Computed values

According to PW91, the (010) face of Pb3Se2Te [No. 12] (20.2 Å film) has an electron affinity (EA) of 4.31 eV. At the DFT-PBE level, the (010) face of GeSiO4 [No. 65] (12.3 Å film) shows an IP of 7.75 eV.